First-principles data

[HSE06] BiInNi₂O₆ in R3, neutral oxygen vacancy (VO) (next to 2 Ni), vs. pure elements, 40 atoms/cell (remark: doubtful: it includes the strain energy of another functional's geometry): formation energy = -7.53 eV